Computed values

When an isolated H adatom on Cu(111) is calculated with PBEsol (remark: not checked against measurements), the energy of adsorption from the free atom (negative for stable adsorption) is -2.694 eV.